First-principles data

- tetragonal GaZn2Zr (P4/mmm), Zn_Zr^{0} center, 32-atom cell: DFT (LDA) near-Fermi-level density of states (DOS, window half-width ≈ 0.4 eV) 0.371 states/eV per atom